Calculated properties

When an N atom (in C6H18HfN3; bonded to 2 C and Hf, and to Si of the surface) of the adsorbed product of the step N-H* + Hf(NMe2)4 → N-Hf(NMe2)3* + HNMe2 on a-Si3N4 surface at coverages of 4.3 nm⁻² for NH2 and 4.3 nm⁻² for NH (at a coverage of 0.86/nm²) is calculated with HSE06 ΔSCF on r²SCAN+rVV10 geometries (remark: its lab check passed, but had no case like this; one small patch, and a learned potential made the glass; the surface is metastable, as it has a lower form; the product may have lower forms), the core-level N 1s binding energy (from the vacuum level of the adsorbate-free surface, calibrated to one measured line) is 402.67 eV and the core-level N 1s binding-energy shift (relative to the substrate's own line) is 1.60 eV. When an N atom (in C6H19AlN3; bonded to 2 C and Al) of reacted Al(NMe2)3 (turned into C6H19AlN3 (with H from the slab, on O)) on (101) surface of α-cristobalite SiO2 with a single-silanol density of 4.9 nm⁻² (at a coverage of 0.61/nm²) is calculated with PBEsol ΔSCF on r²SCAN+rVV10 geometries (remark: its lab check passed, but had no case like this; other products may be lower), the core-level N 1s binding energy (from the vacuum level of the adsorbate-free surface, calibrated to one measured line) is 403.40 eV.